Simulation summary

Calculations on an antimony dopant on a germanium site (Sb_Ge) (site 6 of 6) in SnSi2Ge3 (space group Cm, #8) (on 1 of 18 sublattice sites) with r2SCAN+rVV10 yield a substitution energy of 0.94 eV.